Calculated properties

- amorphous SiO2 with 4.1 OH per nm², etch step (*O)SiF3 + PF3(g) → *OPF2 + SiF4(g) (PF3 breaking the last Si-O back bond; once the site has reacted with 2 HF), at the Si that starts bonded to F at 1.56, F at 1.57, F at 1.57 and O at 1.60 Å, whose 1.60 Å bond breaks, 1.45 nm² cell: rev-vdW-DF2//r2SCAN+rVV10 (remark: not checked against measurements; a better way to the gas may need less; one patch of a glass that a learned potential made; one site of one small amorphous model; the surface is metastable, as it has a lower form) desorption energy of the gas-phase product 0.19 eV